Ti(OiPr)4 adsorbed on bare MgO(100), adsorbed without dissociation, 0.57/nm² | RPBE-D3//r2SCAN+rVV10 (remark: not checked against measurements) | binding energy to the surface (negative if bound): -2.45 eV
SiHMe3 adsorbed on hydroxylated monoclinic HfO2(001), with 7.6 bridging OH per nm², adsorbed without dissociation, 0.95/nm² | rev-vdW-DF2//r2SCAN+rVV10 (remark: not checked against measurements) | binding energy to the surface (negative if bound): -0.57 eV
Si2Cl6 on Si-terminated Mo3Si(110) with 5.2 I atoms per nm² preadsorbed, in-plane cell area 1.35 nm² | rev-vdW-DF2 (remark: this method missed its lab check on clean surfaces) | ΔE_ads (negative for stable adsorption): -0.61 eV
SnCl4 adsorbed on bare monoclinic ZrO2(-111), coverage 0.75 per nm², intact | ωB97M-V//r2SCAN+rVV10 (remark: not checked against measurements) | binding energy to the surface (negative if bound): -2.85 eV